Computed values

Mg impurity at the Σ9 (221)[1-10] symmetric tilt grain boundary in face-centered cubic Cu, substituting on the most open Cu site, one solute atom per 0.77 nm²; r²SCAN (remark: this method missed its lab check); segregation energy from a substitutional site in bulk Cu (negative if bound) -0.33 eV